Simulation summary

Within TPSS, 4H-zinc(II) sulfide (initial structure: P63mc) (remark: doubtful: it includes the strain energy of another functional's geometry) is found to have an energy per atom referenced to form 1 in space group R3m of 0.070 meV per atom.